DFT results

DFT (r2SCAN) gives Ba replacing Y in cubic YB6 (Pm-3m, No. 221) (1-in-4 replacement) a lattice constant a of 4.131 Å, a mean distance from the doped site to its 24 nearest neighbours of 3.042 Å and a change in volume per atom of 3.070 %.
hybrid DFT (HSE06) predicts that a neutral vacancy on the Ir sublattice (site 2 of 3) in orthorhombic Sc6Ir5Pt (Cmmm, No. 65) (36-atom supercell, referenced to the pure elements) (remark: doubtful: it includes the strain energy of another functional's geometry) has a defect formation energy of 2.32 eV.